| formula | symmetry | theory | result |
|---|---|---|---|
| K₂CoO₃ | Cmcm, no. 63 | HSE06 hybrid DFT | calculated least direct gap 2.37 eV |
| Mg₅VO₆ | P4/mmm, no. 123 | r2SCAN+U | calculated least direct gap 3.09 eV |
| HgNiSe₂ | P-3m1, no. 164 | r2SCAN+rVV10 | calculated least direct gap 0.31 eV |
| AlSbF₈ | C2/m, no. 12 | HSE06 hybrid DFT | calculated least direct gap 6.95 eV; calculated band gap with spin-orbit coupling 6.94 eV |
| Ca2Ru3O8 | C2/m | HSE06 hybrid DFT | calculated least direct gap 1.85 eV |
| Nb₂VS₄ | Pmma, no. 51 | HSE06 hybrid DFT | calculated least direct gap 0.93 eV |
| In2MoO6 | P212121 | r2SCAN meta-GGA | calculated least direct gap 2.47 eV |
| Zn₂OSe | I-42d, no. 122 | r2SCAN+rVV10 | calculated least direct gap 1.15 eV |
| K2TaTcO5F | Cmmm | HSE06 hybrid DFT | calculated least direct gap 2.27 eV |
| Sr₂Bi₃RuO₁₂ | P-1, no. 2 | HSE06 hybrid DFT | calculated least direct gap 1.29 eV |
| Cr₂GeO₅ | P-1, no. 2 | r2SCAN+U | calculated least direct gap 2.84 eV |
| Mg3FeInN4 | P63mc | r2SCAN meta-GGA | calculated least direct gap 1.35 eV |
| ordered CrSeI₀.₅Br₀.₅ | Imm2, no. 44 | HSE06 hybrid DFT | calculated least direct gap 1.82 eV |
| La₃MoS₆ | P2₁/m, no. 11 | HSE06+D3 | calculated least direct gap 1.22 eV; density 5.41 g/cm³ |
| chalcopyrite MgSnSb₂ | - | HSE06 hybrid DFT | calculated least direct gap 1.02 eV; calculated band gap with spin-orbit coupling 0.81 eV |
| Bi₃TaO₈ | P-1, no. 2 | r2SCAN meta-GGA | calculated least direct gap 1.76 eV |